InCuAgSc (110) surface (space group F-43m), 13.8 Å thick | AM05 (remark: doubtful: it includes the strain energy of another functional's geometry) | E_surf: 1.44 J/m²
Cd3Mg2STe4 (11-20) surface (space group R3m), 8.9 Å thick | hybrid DFT (HSE06) | E_surf: 0.23 J/m²
Sn2NiAuPd (11-20) surface (space group P3m1), 8.7 Å thick | vdW-DF3-opt1 (remark: doubtful: it includes the strain energy of another functional's geometry) | E_surf: 1.01 J/m²
Cs2NbBr2I4 (space group C2/m), (110) surface, 20.4 Å film | DFT (r2SCAN) | E_surf: 0.10 J/m²